Calculated properties

WSeO6 in P4/mmm by PBE -> volume 13.5 Å³/atom